r2SCAN meta-GGA gives the Ni1 P2 Zn1 (041) surface (Cmcm, orthorhombic) (NM calculation) a surface energy per unit area of 0.57 J/m^2.